Calculated properties

crystal & system & method & remark & result \\
\hline
c-Ge (Fd-3m) at a substitutional Mg doping level of 6.8×10²⁰ cm⁻³ (atomic fraction 1.56%) & neutral dopants in a periodic supercell, undoped r2SCAN lattice parameters, without SOC, CBM taken at L & TASK on r²SCAN geometries & not checked against measurements & doping shift ΔEv of the lowest-energy component of the split VB edge -0.766 eV; spectral weight of the lowest sublevel of the split valence band edge 13 %; dopant-induced energy shift of the second-lowest-lying state split from the valence-band edge 0.222 eV; spectral weight w of the second-lowest-lying state split from the VB edge 85 % \\
amorphous ternary oxide containing gallium and zinc in a mole ratio of 1 to 5 & O atom (bonded to 4 Zn; 3.65 Å from the defect) at interstitial H (charge +1; as a hydroxyl; nearest metals Zn at 2.5 Å, Zn at 2.6 Å, Zn at 2.6 Å, Zn at 2.7 Å and Zn at 2.7 Å) & LAK on r²SCAN geometries & such values missed their lab check; a learned potential made the glass; includes a lasting rearrangement of the glass & electric quadrupole coupling constant C_Q of the O-17 nucleus -2.28 MHz \\